When MoHCl₄(a) → MoCl₄(a) + H(a) on the Mo(110) facet is calculated with r2SCAN+rVV10//rev-vdW-DF2 (remark: the same calculation in rev-vdW-DF2 missed its lab check; the saddle is mainly another motion than the bond's breaking), the activation energy from the adsorbed reactant is 0.50 eV.
We ran rev-vdW-DF2 on the reaction Ti(N(CH3)2)(NH)* → Ti(HN(CH3)2)N* on N/Ti-terminated TiN(100) (remark: this method missed its lab check) and found that its activation energy from the adsorbed reactant is 2.05 eV.
When the surface reaction CH₃NH₂_ads → CH₂NH₂_ads + H_ads on Al₃Sc(111), Al/Sc termination is calculated with RPBE//rev-vdW-DF2, the activation energy from the adsorbed reactant is 1.58 eV and the transition-state level on the energy profile, with the gas-phase reactant as zero is 0.94 eV.
We ran rev-vdW-DF2 on the surface step cyclo[CH(SiI₂)CHCHCHCH]* → cyclo[CH(SiI)CHCHCHCH]* + I* on the Ru/Si-terminated CsCl-type RuSi(110) surface (remark: this method missed its lab check) and found that its activation energy from the adsorbed reactant is 0.20 eV.
When the dissociation of Ni(CH₃N(CH₃)CH₂CHN(CH₃)CH₃)* into Ni* and CH₃N(CH₃)CH₂CHN(CH₃)CH₃* on Si-terminated NiSi₂(111) is calculated with rev-vdW-DF2 (remark: this method missed its lab check; an earlier saddle may be higher), the activation energy from the adsorbed reactant is 0.90 eV.
When the surface reaction CH₃CCH_ads → CH₃CC_ads + H_ads on RhAl(110), Al/Rh termination is calculated with optB88-vdW//rev-vdW-DF2 (remark: the same calculation in rev-vdW-DF2 missed its lab check), the activation energy from the adsorbed reactant is 1.40 eV and the transition-state level on the energy profile, with the gas-phase reactant as zero is -0.80 eV.
We ran r2SCAN+rVV10//rev-vdW-DF2 on the reaction Ru(chd)(CO)3* → Ru(CO)3* + chd* on Ru(0001) precovered with 10.1 H per nm² (1.59 nm² cell, chd: 1,3-cyclohexadiene) (remark: the same calculation in rev-vdW-DF2 missed its lab check on clean surfaces' barriers; the barrier may be too high, as the path starts above the reactants' lowest state; the search may have missed a lower arrangement of the layer; only an estimate, as no saddle converged) and found that its activation energy from the adsorbed reactant is 1.62 eV and its transition-state level on the energy profile, with the gas-phase reactant as zero is -2.11 eV.
When CH₃CCH₃* → CH₃CCH₂* + H* on the Si/Ti-terminated C54-TiSi₂(131) surface (lattice parameters a < b < c) is calculated with rev-vdW-DF2 (remark: this method missed its lab check), the activation energy from the adsorbed reactant is 0.55 eV.
When the reaction HCOOH* → HCO* + OH* on Ni(111) is calculated with rev-vdW-DF2 (remark: this method missed its lab check), the activation energy from the adsorbed reactant is 0.72 eV and the transition-state level on the energy profile, with the gas-phase reactant as zero is 0.05 eV.
We ran rev-vdW-DF2 on the elementary step COH* → OH* + C* on the Al-terminated (110) surface of γ-phase TiAl (remark: this method missed its lab check) and found that its activation energy from the adsorbed reactant is 0.07 eV.
We ran rev-vdW-DF2 on the reaction Ti(N(CH3)2)* → Ti(CH3NCH2)* + H* on Si/Ti-terminated Ti5Si3(0001) (remark: this method missed its lab check; the program warned about an electronic state) and found that its activation energy from the adsorbed reactant is 0.01 eV.
We ran RPBE//rev-vdW-DF2 on CHCOH(a) → CHCO(a) + H(a) on the Cu(111) facet (remark: a much lower path may exist) and found that its activation energy from the adsorbed reactant is 1.24 eV and its transition-state level on the energy profile, with the gas-phase reactant as zero is 0.10 eV.
We ran rev-vdW-DF2 on the reaction SiCl3CH3* → SiCl2CH3* + Cl* on Ni-terminated δ-Ni2Si(100) (axes b < a < c) (remark: this method missed its lab check) and found that its activation energy from the adsorbed reactant is 0.53 eV and its transition-state level on the energy profile, with the gas-phase reactant as zero is -0.52 eV.
We ran r2SCAN+rVV10//rev-vdW-DF2 on the reaction NCCN* → CCN* + N* on Ir(111) (remark: the same calculation in rev-vdW-DF2 missed its lab check) and found that its activation energy from the adsorbed reactant is 0.87 eV.
When the elementary step AlHF₂* + * → AlHF* + F* on RuAl(100) with Al termination is calculated with rev-vdW-DF2 (remark: this method missed its lab check), the activation energy from the adsorbed reactant is 0.91 eV and the transition-state level on the energy profile, with the gas-phase reactant as zero is -1.52 eV.
We ran optB88-vdW//rev-vdW-DF2 on the elementary step C₂H₆* + * → C₂H₅* + H* on Al₃Ti(110) with Al termination (remark: the same calculation in rev-vdW-DF2 missed its lab check) and found that its activation energy from the adsorbed reactant is 1.65 eV and its transition-state level on the energy profile, with the gas-phase reactant as zero is 1.40 eV.